Calculated properties

A C atom (in C4H10Al; bonded to 2 H, C and Al) of reacted AlEt3 (split into C4H10Al (on Hf and O) and C2H5 (on Hf)) on bare monoclinic HfO2(001) (coverage 0.95 per nm²) was studied in HSE06 ΔSCF on r2SCAN+rVV10 geometries (remark: its lab check passed, but had no case like this; the surface is metastable, as it has a lower form; other products may be lower), where its C 1s BE (vs. E_vac of the adsorbate-free surface, one-point calibration to experiment) equals 288.86 eV. Within PBEsol ΔSCF on r2SCAN+rVV10 geometries, a C atom (bonded to H, 2 C and Mo; one of 12 alike) of intact adsorbed Mo(C6H6)2 on dried amorphous SiO2, with strained, exposed Si and 1.4 free OH per nm² (coverage 0.69 per nm²) (remark: its lab check passed, but had no case like this; one small patch, and a learned potential made the glass; the surface is metastable, as it has a lower form) is found to have a C 1s BE (vs. E_vac of the adsorbate-free surface, one-point calibration to experiment) of 291.19 eV.